Crystal	Functional	Remark	Thermodynamic threshold (T = 0 K) [eV]
the gas-phase dissociative ionization e⁻ + SiH2(OEt) → SiH(OEt) + H⁺ + 2 e⁻	ωB97M-V//ωB97X-D3(BJ)	not checked against measurements	15.62